| Crystal | Symmetry | Functional | Remark | Result |
|---|---|---|---|---|
| Mg<sub>4</sub>Te<sub>2</sub>SSe | Pmm2 | PBEsol | doubtful | hole mass (harmonic mean over directions) 0.695 m_e |
| Cd<sub>4</sub>MgSe<sub>2</sub>Te<sub>3</sub> | R3m | PET-MAD-S 1.6+D3(BJ) (machine-learned potential) | - | bulk modulus 42 GPa |
| CoNiHg2 | P4/mmm | r2SCAN+rVV10 | - | magnetic moment 0.43 μB per atom |
| TaHf<sub>2</sub>AlB<sub>8</sub> | P6/mmm | PET-OMAD-S (machine-learned potential) | - | volume 9.2 Å³ per atom |